DFT results

When orthorhombic Cs2PdSe2 (Immm) (at the lattice parameters of Cs2PdS2) is calculated with GGA-PBEsol, the lowest q = 0 optical phonon frequency ν_opt (minus sign if imaginary) is 38.55 cm⁻¹, the one-third of the trace of the high-frequency dielectric tensor is 7.055 and the static refractive index n(0) averaged over directions is 2.656. We ran GGA-PBEsol on tetragonal La6ZnGaIn4 (I4/mmm) and found that its atomic volume is 28.1 Å3/atom. When tetragonal Na2AgNbO4 (I-42m) is calculated with r²SCAN, the E_form is -2.01 eV per atom. We ran GGA-PBEsol on trigonal BaCaZn2Ge2 (P-3m1) (at the lattice parameters of BaCaZn2Sn2) (remark: doubtful: it relaxed to a cell whose proportions differ from the given one's by over 8%) and found that its average DOS within approximately ±0.2 eV of the Fermi level is 0.221 states/eV per atom.